DFT results

K3In2Br5 (I4/mmm), -2.4% biaxial strain in the (100) plane by PET-OMat-S (machine-learned potential) -> energy relative to the unstrained cell 3.720 meV/atom, mean in-plane stress, positive in tension -0.681 GPa